First-principles data

transition-state theory on rev-vdW-DF2//r²SCAN+rVV10 (no better than guessing on published processes) gives the initial uptake of HfCl4 after the inhibitor (dimethylamino)trimethylsilane (100 Pa; a layer with a one-molecule gap in each cell wherever it stays) on Ru(0001), with a full layer of H in fcc hollows versus amorphous SiO2 with 4.1 OH per nm² (precursor at 10 Pa) (remark: this method missed its lab check on sticking probabilities; first steps on ideal surfaces, not a film's selectivity; one patch of a glass that a learned potential made; the limits are for a further step that takes 1 s or no time; the slab has a lower form; this approach missed its lab check on selectivity; uptake on SiO2 may be too high) a lower limit of log10 of the uptake rate on H-covered Ru over that on SiO2 (150 °C) of -15.0, a lower limit of log10 of the uptake rate on H-covered Ru over that on SiO2 (250 °C) of -14.5, a upper limit of log10 of the uptake rate on H-covered Ru over that on SiO2 (150 °C) of -10.3 and a upper limit of log10 of the uptake rate on H-covered Ru over that on SiO2 (250 °C) of -8.3.